Computed values

Task: estimate the DFT (PBEsol) result for β-dinickel diphosphate.
Answer: largest local magnetic moment (spin contribution) 1.623 Bohr magnetons

Task: estimate the DFT (PBEsol) result for Ta2CrCo (space group P4/mmm).
Answer: DOS within ~0.2 eV of E<sub>F</sub> 0.833 states/eV per atom, mean Fermi speed 3.003 10⁵ m/s, arithmetic mean of the Voigt and Reuss shear moduli 73.82 GPa, VRH Young's modulus 201.1 GPa, elastic tensor component C<sub>11</sub> 385.5 GPa and elastic tensor component C<sub>12</sub> 187.4 GPa

Q: What does r2SCAN+D3(BJ) give for SbNO (space group I2<sub>1</sub>2<sub>1</sub>2<sub>1</sub>)?
A: The hole eff. mass (directional harmonic avg.) is 3.449 m0.

Q: What does HSE06 hybrid DFT give for MnNi6Cu (space group P4/mmm)?
A: The mean atomic volume is 11.5 A^3/atom.